Calculated properties

| Formula | Theory | Remark | Result |
|---|---|---|---|
| cubic Nb (110) on an orthorhombic BaSiN2 (010) substrate | r2SCAN+rVV10 | - | d_min (film–substrate) 3.80 Å; interface dipole (ID) 2.79 eV |
| F-43m CuBr(110) on F-43m BeTe(110) | HSE06 hybrid DFT | not checked against measurements | valence band lineup (CuBr measured from BeTe) -0.68 eV; conduction band lineup (CuBr measured from BeTe) -0.88 eV |